We ran HSE06 on r²SCAN geometries on an Ag atom inserted into amorphous Zr$_2$Al$_2$O$_7$ (q = +2 e, Fermi level in mid-gap, arithmetic mean over the global-minimum sites of the cells) (remark: not checked against measurements; a learned potential made the glass) and found that its solution energy (atomic Ag reference) is 0.84 eV.
When the reaction Hf(CH3O)(MeCp)2(CH3)* → Hf(CH3O)(MeCp)2* + CH3* on Hf/N-terminated HfN(100) is calculated with rev-vdW-DF2 (remark: DFT didn't follow the whole path), the r(Hf···C) of the scissile bond in the transition structure is 4.08 angstrom, the TS imaginary mode frequency with a frozen slab (absolute value) is 178 1/cm, the net Bader charge of the adsorbate at the transition state is -0.97 e and the ΔZPE‡ (forward) is 0.02 eV.
When vacancy-mediated migration of bismuth in TiN (space group No. 225) (on the Ti sublattice, in a pair with one Ti vacancy) is calculated with PBEsol on r²SCAN geometries (remark: not checked against measurements; activation energies built on it missed their lab check), the E$_m$ (3D) is 3.72 eV and the energy of the highest solute–vacancy exchange transition state above the lowest-energy solute–vacancy pair is 2.30 eV.
When gaseous Hf(allyl)(NMe2)3 (name: (allyl)tris(dimethylamido)hafnium) is calculated with ωB97X-D3(BJ), the Hirshfeld partial charge on hafnium is 0.64 e, the allyl ligand charge (Hirshfeld) is -0.12 e, the minimum Hirshfeld fragment charge q(NMe₂) of one dimethylamido ligand is -0.20 e and the highest Hirshfeld charge on an NMe2 ligand is -0.14 e.
We ran ωB97M-V/C-PCM//B3LYP-D4 on F⁻-induced Y–O bond scission in the Y$_2$O$_3$ model cluster Y(OH)$_2$(H$_2$O)-OY(OH)$_2$(H$_2$O) in water (3 added explicit waters, c(etchant) = 1 mol/L, via initial addition of the new group to the metal) (remark: this method missed its lab check; includes the metal's uptake of water; the metal may hold too few waters; forms with a further bridge, which can be much lower, were left out) and found that its activation free energy from the separated reactants to the first transition state (Y–F bond formation) at 25 °C is -86.4 kJ mol⁻¹ and its free energy of the product complex with respect to the isolated reactants at 25 °C is -115.6 kJ mol⁻¹.
When gaseous Ga(OEt)2 (name: diethoxogallium) is calculated with binary-encounter-Bethe (BEB) theory on G0W0 levels//ωB97X-D3(BJ) (remark: not checked against measurements), the ⟨σ$_{ion}$ v⟩ for Maxwellian electrons at kT_e = 2 eV is 4.4e-16 m³/s, the ⟨σ$_{ion}$ v⟩ for Maxwellian electrons at kT_e = 3 eV is 3.5e-15 m³/s, the ⟨σ$_{ion}$ v⟩ for Maxwellian electrons at kT_e = 5 eV is 2.3e-14 m³/s and the ⟨σ$_{ion}$ v⟩ for Maxwellian electrons at kT_e = 10 eV is 1.2e-13 m³/s.
When the reaction Cd* + 2 F* + HBr(g) → Cd vacancy + CdFBr(g) + HF(g) at a top Cd atom (originally bonded to 7 F) on CdF$_2$(111) (in-plane supercell area: 1.50 nm2) is calculated with rev-vdW-DF2//r²SCAN+rVV10 (remark: r2SCAN+rVV10 missed its lab check on which materials etch), the overall energy of reaction per atom etched is 2.75 eV.
We ran PBE0-D3(BJ) on r²SCAN+rVV10 geometries on the reaction Si-O + HF → Si-F + H-O of one molecule with one Si-O bond in La$_2$Si$_2$O$_7$ (amorphous) (one scissile bond (1.61 Å, chosen for a low TS), attacked Si center bound to 4 O, leaving-group O to 1 Si and 2 La at 121° and 125° to the scissile bond) (remark: the same calculation in r2SCAN+rVV10 missed its lab check on reaction energies; a learned potential made the glass; other bonds change too; the search is unsure in glasses with a metal; the attacked bond doesn't fully break) and found that its Δ$_r$E relative to the infinitely separated molecule and glass, negative if exoergic is -0.51 eV.
When the gas-phase dissociative electron attachment e⁻ + PdCp(OH) → Pd(OH)⁻ + Cp is calculated with CCSD(T)//ωB97X-D3(BJ) (remark: not checked against measurements; a ground state's spin is unsure), the thermodynamic threshold energy at 0 K is 0.93 eV.
When a shorted metal-ferroelectric-metal structure of Pca2_1 Hf$_{0.5}$Zr$_{0.5}$O$_2$(001) with Ti-terminated TiN(111) as top and bottom electrodes (8 cation planes thick, ordered alloy, rock-salt TiN strained to fit the film, abrupt single-domain model, polarization counted from cubic fluorite, with Zr in place of all the outermost cations at its top interface, polarized away from the top interface) is calculated with RPBE on r²SCAN+rVV10 geometries (remark: not checked against measurements; the film became distorted at an interface), the E$_z$ in the film (+z along the out-of-plane polarization) is -3.2 MV/cm.
We ran r2SCAN on an extra rhodium atom in compacted amorphous SiO$_2$ (charge 0 e, most stable site in each amorphous cell, cell-averaged) (remark: this method missed its lab check; the glass is a bond-switching model) and found that its distance from Rh to its nearest neighbor is 1.97 angstrom.
We ran ωB97M-V/SMD//B3LYP-D4 on the GeH(GeH$_3$)(OH)-GeH$_3$ + H$_2$SO$_5$ reaction in water (Ge–Ge bond oxidation, Ge cluster model) (single-step oxidation, alternative to the lowest path found, 3 added explicit waters, 1 M preassembled etchant) (remark: this method missed its lab check; probably too high, as this functional overestimates saddles with a long O-O bond; ωB97M-V's barriers for Ge and SiGe are far above those from measured etch rates) and found that its free energy of activation ΔG$_{act}$ (25 °C, max. rise from reactants or any prior minimum) is 109.9 kJ mol⁻¹.